formula	space group	system	method	remark	magnetic moment per atom [μB/atom]
MnFe2	Fmmm	-	DFT (LDA)	-	1.6
MnNi4Ge (100)	C2/m	film 15.0 angstroms in thickness	DFT-HSE06	-	1.0
Pd3Ni (100)	I4/mmm	film 5.7 angstroms in thickness	DFT-HSE06	doubtful: the cells may be in different spin or electronic states, so their differences needn't come from the stated change	0.5
WTi2O6 (10-10)	P-31m	film 8.6 angstroms in thickness	DFT-HSE06	-	0.2
Gd2AgZn (110)	P4/mmm	film 5.1 angstroms in thickness	PBEsol+U+SOC	-	3.9
Co4Cu	I4/m	-	DFT-HSE06	doubtful: the run may have ended in a false, metastable or unconverged electronic or spin state	1.6
Cs4CrSeS3	Cm	-	DFT-PBEsol	-	0.2
CeSb	Fm-3m	(001) surface, 12.5 Å film	DFT-PBEsol	-	0.4
Fe4Pt5Ni4 (101)	I4/m	film 10.3 angstroms in thickness	DFT-PBEsol	-	1.3
Zr2VN3	Immm	-	DFT (LDA)	-	0.1
Cr4InAlC2 (11-20)	P-6m2	film 5.7 angstroms in thickness	DFT-PBEsol	-	0.5
Co4PtNi4 (110)	I4/mmm	film 5.3 angstroms in thickness	DFT-r2SCAN	-	1.3